DFT results

Formula, Case, Method, Remark, Energy relative to AbA BccB stacking [meV per unit cell], vdW gap d_vdW (atomic plane to atomic plane) [angstrom], Electrostatic potential jump from the vacuum below to the vacuum above [mV]
bilayer of GaSe-type Ga2SSe (S-Ga-Ga-Se from the bottom) on H-MoTe2 with its upper layer shifted 1/6 of the cell's long diagonal from AbA AbbA stacking, "sites lettered from the bottom, anions in capitals, strained to a common lattice, AbA BccB is at 1/3", r2SCAN+rVV10, not checked against measurements, 47.65, 3.758, 241.2